Calculated properties

compound & space group & system & experimental value & theory & remark & result \\
\hline
Al & Fm-3m & - & - & LDA & - & density of states at the Fermi level 0.409 states/eV per atom; mean Fermi velocity 14.33 10⁵ m/s \\
δ′-niobium nitride & - & - & NbN (phase not stated): formation enthalpy = -56.2 kcal/mol (298 K) & PBEsol & - & formation energy -1.4 eV per atom \\
InAlO$_3$ & #155 & - & - & PBE & - & elastic constant C33 283.3 GPa; elastic constant C44 74.67 GPa; Poisson's ratio (Hill average) 0.305; longitudinal speed of sound in a polycrystal 7.176 km/s; transverse speed of sound in a polycrystal 3.803 km/s; elastic Debye temperature 570.8 K \\
NiAl5 & C2/m & +4.5% biaxial strain in the (001) plane, other dimensions held & - & r²SCAN & - & density of states within about 0.2 eV of the Fermi level 0.391 states/eV per atom; mean in-plane stress, positive in tension 9.072 GPa \\
Hf$_2$TiNb$_4$N$_7$ & #44 & [100]–[001] shear strain: +3.38% & - & WC & - & density of states within about 0.4 eV of the Fermi level 0.412 states/eV per atom \\
corundum-type Ti2O3 & R-3c & +1% biaxial strain in the (10-10) plane, other dimensions held & - & LDA & doubtful & density of states within about 0.2 eV of the Fermi level 0.412 states/eV per atom \\
ordered Mg$_{0.5}$Zn$_{0.5}$Se & #156 & - & - & LDA & - & hole mass (harmonic mean over directions) 0.357 m_e; shear modulus (Hill average) 18.33 GPa; Young's modulus (Hill average) 49.81 GPa; elastic constant C11 84.97 GPa; elastic constant C12 48.34 GPa \\
BaSrRu$_2$O$_6$ & #38 & - & - & PBE & doubtful & net magnetic moment 0.1 μB per atom \\
B2 cesium iodide & - & pressure: 8 GPa & CsI (B2 (CsCl type), Pm-3m): band gap = 6.4 eV (at zero pressure) & r²SCAN & - & theoretical smallest direct gap 3.992 eV \\
Ca$_4$GdGa$_2$As$_6$ & #55 & - & - & PBE+U & - & formation energy -1.0 eV per atom \\
La2CuAl & P4/mmm & -0.5% uniaxial strain along [001] & - & PET-OMAD-S (machine-learned potential) & doubtful: it relaxed to a cell whose proportions differ from the given one's by over 8% & volume 24 Å³ per atom \\
ordered Hf$_{1.5}$Zr$_{0.5}$N & #38 & pressure: 15 GPa & - & r²SCAN & - & longest distance from Zr to its first shell of neighbours 2.233 Å; change in volume -6.281 % \\